First-principles data

crystal, symmetry, functional, ν_VRH, polycrystalline longitudinal sound velocity [km s⁻¹], isotropic aggregate VS [km s⁻¹], Debye temperature from elastic wave velocities [K]
cubic K₆MnCl₈, Fm3̄m, PET-OMat-S (machine-learned potential), 0.268, 3.796, 2.136, 220.8